- monoclinic GaSe (space group C2/m, no. 12): r2SCAN+rVV10 mean Ga on-site force constant 152 N/m, mean Se on-site force constant 127 N/m
- monoclinic C2H5LiS (space group P21/c, no. 14): r2SCAN+rVV10 mean Li on-site force constant 62 N/m, mean C on-site force constant 616 N/m, mean H on-site force constant 213 N/m, mean S on-site force constant 301 N/m
- PdCr2O6 (space group Pnnm): r2SCAN+U mean Pd on-site force constant 623 N/m, mean Cr on-site force constant 357 N/m, mean O on-site force constant 238 N/m
- Fe3Si2O8 (space group P21/c): r2SCAN+U mean Fe on-site force constant 222 N/m, mean Si on-site force constant 700 N/m, mean O on-site force constant 290 N/m
- cristobalite-like GeSe2 (space group I-42d, no. 122): r2SCAN+rVV10 mean Ge on-site force constant 215 N/m, mean Se on-site force constant 125 N/m
- orthorhombic Rb2LiPO4 (space group Cmc21, no. 36): r²SCAN mean Rb on-site force constant 43 N/m, mean Li on-site force constant 90 N/m, mean P on-site force constant 1000 N/m, mean O on-site force constant 305 N/m
- monoclinic BaSi7N10 (space group Pc, no. 7): r²SCAN mean Ba on-site force constant 54 N/m, mean Si on-site force constant 591 N/m, mean N on-site force constant 438 N/m
- CaIrO3-type MgGeO3: r²SCAN mean Mg on-site force constant 133 N/m, mean Ge on-site force constant 439 N/m, mean O on-site force constant 249 N/m
- monoclinic Ba6SbP3 (space group P21/m, no. 11): r2SCAN+rVV10 mean Ba on-site force constant 59 N/m, mean Sb on-site force constant 54 N/m, mean P on-site force constant 63 N/m
- trigonal CaI2 (space group P-3m1, no. 164): r2SCAN+rVV10 mean Ca on-site force constant 70 N/m, mean I on-site force constant 48 N/m
- triclinic GaAsSeS3 (space group P1, no. 1): r2SCAN+rVV10 mean Ga on-site force constant 175 N/m, mean As on-site force constant 292 N/m, mean Se on-site force constant 128 N/m, mean S on-site force constant 140 N/m
- HfZr2C3 (space group P-3m1): r²SCAN mean Hf on-site force constant 279 N/m, mean Zr on-site force constant 280 N/m, mean C on-site force constant 210 N/m
- tetragonal MgTe (space group P42/mnm, no. 136): r2SCAN+rVV10 mean Mg on-site force constant 79 N/m, mean Te on-site force constant 92 N/m
- rhombohedral PdPtF6 (space group R-3, no. 148): r²SCAN mean Pd on-site force constant 213 N/m, mean Pt on-site force constant 810 N/m, mean F on-site force constant 156 N/m
- monoclinic BaGa2As2 (space group P21/c, no. 14): r2SCAN+rVV10 mean Ba on-site force constant 57 N/m, mean Ga on-site force constant 122 N/m, mean As on-site force constant 118 N/m
- rhombohedral Eu2BN2Br (space group R-3m, no. 166): r²SCAN mean Eu on-site force constant 99 N/m, mean B on-site force constant 545 N/m, mean N on-site force constant 330 N/m, mean Br on-site force constant 43 N/m
- rhombohedral Sr3InCrO6 (space group R-3c, no. 167): r2SCAN+U mean Sr on-site force constant 126 N/m, mean In on-site force constant 255 N/m, mean Cr on-site force constant 377 N/m, mean O on-site force constant 153 N/m
- monoclinic LiP (space group P21/c, no. 14): r²SCAN mean Li on-site force constant 32 N/m, mean P on-site force constant 149 N/m
- orthorhombic CdUO4 (space group Cmmm, no. 65): r²SCAN mean Cd on-site force constant 131 N/m, mean U on-site force constant 621 N/m, mean O on-site force constant 163 N/m
- rhombohedral Sc2CuAl3 (space group R-3m, no. 166): r²SCAN mean Sc on-site force constant 100 N/m, mean Cu on-site force constant 79 N/m, mean Al on-site force constant 124 N/m
- beta-Na2S2 (space group P63/mmc): r²SCAN mean Na on-site force constant 39 N/m, mean S on-site force constant 100 N/m
- tetragonal YZnSbO (space group P4/nmm, no. 129): r²SCAN mean Y on-site force constant 157 N/m, mean Zn on-site force constant 71 N/m, mean Sb on-site force constant 106 N/m, mean O on-site force constant 149 N/m
- rhombohedral NaSr3BiO6 (space group R-3c, no. 167): r²SCAN mean Na on-site force constant 66 N/m, mean Sr on-site force constant 113 N/m, mean Bi on-site force constant 510 N/m, mean O on-site force constant 136 N/m
- tetragonal BaAgSF (space group P4/nmm, no. 129): r²SCAN mean Ag on-site force constant 36 N/m, mean Ba on-site force constant 96 N/m, mean S on-site force constant 72 N/m, mean F on-site force constant 63 N/m